| compound | symmetry | functional | remark | formation enthalpy [eV/atom] |
|---|---|---|---|---|
| orthorhombic Al2 Ni1 Sc1 | Cmcm | DFT-HSE06 | doubtful: it includes the strain energy of another functional's geometry | -0.7 |